DFT results

* Zn2Au2LaMg in P-3m1: r²SCAN ρ0λ along c 18.22 10⁻¹⁶ Ω m²